Crystal; Case; Functional; sum of As atomic spin populations [electrons]; sum of Fe atomic spin populations [electrons]; sum of Ga atomic spin populations [electrons]
As1 Ga1; Fe interstitial defect (Feᵢ), charge state +1, total spin 3/2, approximate point group C3v; PBEsol on HSE06 geometries; 0.22; 2.67; 0.11